1. RbKH2I4 [I422]: r²SCAN formation enthalpy -1.0 eV atom⁻¹